Simulation summary

At the optPBE-vdW level, VRh [Pm-3m] shows a ΔEf of -0.19 eV atom⁻¹.